{"formula": "O vacancy with added H near the Al2O3/In-terminated InP(001) interface", "case": "0.1 Å into the amorphous Al2O3 from interface 1, the upper cation-terminated (001) face of InP against Al2O3", "xc": "HSE06", "remark": "one site in one model; one charge is only metastable; includes a wider rearrangement of the stack; this method missed its lab check", "transition level above valence band of InP (+1/0) [eV]": 1.45, "transition level above valence band of InP (0/-1) [eV]": 1.64}